Simulation summary

DFT-LDA gives triclinic Al3Ga2InP4Sb2 in P1, No. 1 (remark: doubtful: it includes the strain energy of another functional's geometry) an alloy formation enthalpy from the R3 parent compounds InGa2Al3Sb6 and InGa2Al3P6 of 32.74 meV atom⁻¹.

r2SCAN-L gives a sheet of monoclinic PtS4Se2Sn2 in Cm, No. 8 (number of layers: 1) an electron effective mass of 0.81 mₑ.